crystal  symmetry  case  functional  remark  result
zinc blende gallium monophosphide  -  niobium incorporated on the gallium sublattice (Nb_Ga), most stable geometry for each charge state  DD-r2SCAN  the spin is unsure; not checked against measurements  V_rel (q = -1, EF = VBM) 6.7 Å^3; defect relaxation volume in charge state -1 at EF = E_CBM 9.5 Å^3; (dE_f/dε_∥)_min over orientations, (001) biaxial strain, tension positive, q = -1, EF = E_VBM -59 meV/%; (dE_f/dε_∥)_max over orientations, (001) biaxial strain, tension positive, q = -1, EF = E_VBM -12 meV/%; strain derivative of the defect formation energy for uniaxial stress along [110] (tensile strain positive), charge state -1, EF at the VBM, minimum over defect orientations -29 meV/%; max ∂E_form/∂ε for [110] uniaxial stress, tension positive, maximum taken over orientations, charge state q = -1, εF = VBM -6 meV/%
diamond cubic Si  Fd-3m  Ga on Si's site next to a vacancy of Si, in its lowest form at each charge  r²SCAN  the spin is unsure  V_rel (q = -1, EF = VBM) -7.9 Å^3; defect relaxation volume in charge state -1 at EF = E_CBM -5.1 Å^3; linear strain dependence of the formation energy under in-plane biaxial tension on (001), defect charge -1, Fermi level pinned at the valence band edge 61 meV/%; strain derivative of the defect formation energy for uniaxial stress along [110] (tensile strain positive), charge state -1, EF at the VBM, minimum over defect orientations 7 meV/%; max ∂E_form/∂ε for [110] uniaxial stress, tension positive, maximum taken over orientations, charge state q = -1, εF = VBM 50 meV/%
α-aluminium oxide  -  hydrogen–zinc complex (H_i–Zn_Al), most stable geometry for each charge state  HSEsol  not checked against measurements  V_rel (q = +1, EF = VBM) 8.2 Å^3; defect relaxation volume in charge state +1 at EF = E_CBM 16.1 Å^3
4H-carborundum  P63mc  fluorine–silicon complex (F_i–Si_C), most stable geometry for each charge state  HSE  not checked against measurements  V_rel (q = +1, EF = VBM) 22.2 Å^3; defect relaxation volume in charge state +1 at EF = E_CBM 22.6 Å^3; linear strain dependence of the formation energy under in-plane biaxial tension on (001), defect charge +1, Fermi level pinned at the valence band edge -512 meV/%; strain derivative of the defect formation energy for uniaxial stress along [100] (tensile strain positive), charge state +1, EF at the VBM, minimum over defect orientations -217 meV/%; max ∂E_form/∂ε for [100] uniaxial stress, tension positive, maximum taken over orientations, charge state q = +1, εF = VBM -196 meV/%
c-boron monoarsenide  -  phosphorus interstitial (P_i), most stable configuration on the diffusion path  r²SCAN  a rival form or path lies close; not checked against measurements  V_rel (q = +1, EF = VBM) 27.3 Å^3; defect relaxation volume in charge state +1 at EF = E_CBM 26.2 Å^3
bixbyite yttrium(III) oxide  -  zirconium–fluorine complex (Zr_Y–F_O), most stable geometry for each charge state  DD-r2SCAN  not checked against measurements  Ω_rel at q = 0 0.5 Å^3; lowest (most negative or least positive) strain derivative of the formation energy among defect orientations, (001) biaxial tension, q = 0 -29 meV/%; biaxial strain coefficient of the defect formation energy ((001) plane, tensile positive), highest value over all orientations, charge state 0 14 meV/%; strain derivative of the defect formation energy for uniaxial stress along [110] (tensile strain positive), charge state 0, minimum over defect orientations -29 meV/%; dE_f/dε for uniaxial stress ∥ [110] (ε > 0 in tension, q = 0, max. over orientations) 41 meV/%
baddeleyite-type hafnium dioxide  -  niobium–lutetium complex (Nb_Hf–Lu_Hf), most stable geometry for each charge state  r²SCAN  not checked against measurements  Ω_rel at q = 0 1.3 Å^3; strain derivative of the formation energy in charge state 0 under tensile biaxial strain in the (001) plane -20 meV/%; strain derivative of the defect formation energy under uniaxial tension along [100], charge state 0 -6 meV/%
hexagonal La2O3  P-3m1  Al on La's site next to Hf on La's site, in its lowest form at each charge  DD-r2SCAN  not checked against measurements  V_rel (q = -1, EF = VBM) -7.4 Å^3; defect relaxation volume in charge state -1 at EF = E_CBM -7.9 Å^3; linear strain dependence of the formation energy under in-plane biaxial tension on (001), defect charge -1, Fermi level pinned at the valence band edge 218 meV/%; strain derivative of the defect formation energy for uniaxial stress along [100] (tensile strain positive), charge state -1, EF at the VBM, minimum over defect orientations -33 meV/%; max ∂E_form/∂ε for [100] uniaxial stress, tension positive, maximum taken over orientations, charge state q = -1, εF = VBM 79 meV/%
monoclinic zirconium oxide  P21/c  germanium–gallium complex (Ge_Zr–Ga_Zr), most stable geometry for each charge state  HSE  not checked against measurements  V_rel (q = -3, EF = VBM) 6.9 Å^3; defect relaxation volume in charge state -3 at EF = E_CBM 8.6 Å^3; linear strain dependence of the formation energy under in-plane biaxial tension on (001), defect charge -3, Fermi level pinned at the valence band edge -133 meV/%; strain derivative of the defect formation energy under uniaxial tension along [100], charge state -3, Fermi level at the VBM -129 meV/%
wurtzite AlN  P63mc  S on N's site next to a vacancy of N, in its lowest form at each charge  DD-r2SCAN  not checked against measurements  V_rel (q = -1, EF = VBM) 14.4 Å^3; defect relaxation volume in charge state -1 at EF = E_CBM 7.4 Å^3; linear strain dependence of the formation energy under in-plane biaxial tension on (001), defect charge -1, Fermi level pinned at the valence band edge -350 meV/%; strain derivative of the defect formation energy for uniaxial stress along [100] (tensile strain positive), charge state -1, EF at the VBM, minimum over defect orientations -181 meV/%; max ∂E_form/∂ε for [100] uniaxial stress, tension positive, maximum taken over orientations, charge state q = -1, εF = VBM -71 meV/%
β-Ga2O3  C2/m  Ca on Ga's site next to interstitial H, in its lowest form at each charge  HSEsol  not checked against measurements  V_rel (q = +1, EF = VBM) 10.9 Å^3; defect relaxation volume in charge state +1 at EF = E_CBM 18.0 Å^3
α-quartz SiO2  P3221  Al on Si's site next to Ga on Si's site, in its lowest form at each charge  r²SCAN  not checked against measurements  V_rel (q = -1, EF = VBM) 16.9 Å^3; defect relaxation volume in charge state -1 at EF = E_CBM 2.0 Å^3
diamond-cubic Ge  Fd-3m  S on Ge's site next to Sn on Ge's site, in its lowest form at each charge  r²SCAN  -  V_rel (q = +1, EF = VBM) 16.5 Å^3; defect relaxation volume in charge state +1 at EF = E_CBM 23.9 Å^3; linear strain dependence of the formation energy under in-plane biaxial tension on (001), defect charge +1, Fermi level pinned at the valence band edge -96 meV/%; strain derivative of the defect formation energy for uniaxial stress along [110] (tensile strain positive), charge state +1, EF at the VBM, minimum over defect orientations -61 meV/%; max ∂E_form/∂ε for [110] uniaxial stress, tension positive, maximum taken over orientations, charge state q = +1, εF = VBM -33 meV/%
hexagonal gallium mononitride  -  sulfur–cadmium complex (S_N–Cd_Ga), most stable geometry for each charge state  r²SCAN  not checked against measurements  Ω_rel at q = 0 20.0 Å^3; strain derivative of the formation energy in charge state 0 under tensile biaxial strain in the (001) plane -362 meV/%; strain derivative of the defect formation energy for uniaxial stress along [100] (tensile strain positive), charge state 0, minimum over defect orientations -144 meV/%; dE_f/dε for uniaxial stress ∥ [100] (ε > 0 in tension, q = 0, max. over orientations) -111 meV/%
zinc blende indium monophosphide  -  vacancy–magnesium complex (V_P–Mg_In), most stable geometry for each charge state  HSE  -  V_rel (q = +2, EF = VBM) 22.2 Å^3; defect relaxation volume in charge state +2 at EF = E_CBM 50.6 Å^3; linear strain dependence of the formation energy under in-plane biaxial tension on (001), defect charge +2, Fermi level pinned at the valence band edge -89 meV/%; strain derivative of the defect formation energy for uniaxial stress along [110] (tensile strain positive), charge state +2, EF at the VBM, minimum over defect orientations -52 meV/%; max ∂E_form/∂ε for [110] uniaxial stress, tension positive, maximum taken over orientations, charge state q = +2, εF = VBM -37 meV/%
zinc-blende GaAs  F-43m  Os on Ga's site, in its lowest form at each charge  r²SCAN  the spin is unsure  V_rel (q = -1, EF = VBM) -0.6 Å^3; defect relaxation volume in charge state -1 at EF = E_CBM -18.4 Å^3; linear strain dependence of the formation energy under in-plane biaxial tension on (001), defect charge -1, Fermi level pinned at the valence band edge 3 meV/%; strain derivative of the defect formation energy for uniaxial stress along [110] (tensile strain positive), charge state -1, EF at the VBM, minimum over defect orientations -17 meV/%; max ∂E_form/∂ε for [110] uniaxial stress, tension positive, maximum taken over orientations, charge state q = -1, εF = VBM 21 meV/%
zircon (ZrSiO4)  -  vacancy–phosphorus complex (V_Zr–P_Si), most stable geometry for each charge state  DD-r2SCAN  not checked against measurements  V_rel (q = -3, EF = VBM) 7.9 Å^3; defect relaxation volume in charge state -3 at EF = E_CBM -5.0 Å^3; linear strain dependence of the formation energy under in-plane biaxial tension on (001), defect charge -3, Fermi level pinned at the valence band edge -132 meV/%; strain derivative of the defect formation energy for uniaxial stress along [100] (tensile strain positive), charge state -3, EF at the VBM, minimum over defect orientations -84 meV/%; max ∂E_form/∂ε for [100] uniaxial stress, tension positive, maximum taken over orientations, charge state q = -3, εF = VBM -41 meV/%
hafnium zirconate  Pc  yttrium–carbon complex (Y_Zr–C_O), ordered alloy, ground-state structure in each charge state  DD-r2SCAN  not checked against measurements  V_rel (q = +2, EF = VBM) 12.0 Å^3; defect relaxation volume in charge state +2 at EF = E_CBM 16.3 Å^3
α-quartz GeO2  P3121  P on Ge's site next to a vacancy of Ge, in its lowest form at each charge  r²SCAN  depends on the cell's size; not checked against measurements  V_rel (q = -1, EF = VBM) -36.4 Å^3; defect relaxation volume in charge state -1 at EF = E_CBM -43.1 Å^3; linear strain dependence of the formation energy under in-plane biaxial tension on (001), defect charge -1, Fermi level pinned at the valence band edge 167 meV/%; strain derivative of the defect formation energy for uniaxial stress along [100] (tensile strain positive), charge state -1, EF at the VBM, minimum over defect orientations -40 meV/%; max ∂E_form/∂ε for [100] uniaxial stress, tension positive, maximum taken over orientations, charge state q = -1, εF = VBM 146 meV/%
Mo  Im-3m  I trapped at a vacancy, I next to 14 Mo  r²SCAN  rough, from a coarse k-mesh  trace of the relaxation volume tensor 3.7 Å^3
rutile SnO2  P42/mnm  Tc on Sn's site, in its lowest form at each charge  HSE  not checked against measurements  V_rel (q = +2, EF = VBM) -5.6 Å^3; defect relaxation volume in charge state +2 at EF = E_CBM 12.1 Å^3
rhombohedral lanthanum aluminum oxide  R-3c  magnesium–fluorine complex (Mg_Al–F_O), most stable geometry for each charge state  HSE  rough, as the host's stress is far from linear; not checked against measurements  V_rel (q = +2, EF = VBM) 9.3 Å^3; defect relaxation volume in charge state +2 at EF = E_CBM 6.4 Å^3
cubic scandium(III) oxide  Ia-3  magnesium–fluorine complex (Mg_Sc–F_O), most stable geometry for each charge state  DD-r2SCAN  not checked against measurements  Ω_rel at q = 0 -1.3 Å^3; lowest (most negative or least positive) strain derivative of the formation energy among defect orientations, (001) biaxial tension, q = 0 12 meV/%; biaxial strain coefficient of the defect formation energy ((001) plane, tensile positive), highest value over all orientations, charge state 0 24 meV/%; strain derivative of the defect formation energy for uniaxial stress along [110] (tensile strain positive), charge state 0, minimum over defect orientations -1 meV/%; dE_f/dε for uniaxial stress ∥ [110] (ε > 0 in tension, q = 0, max. over orientations) 13 meV/%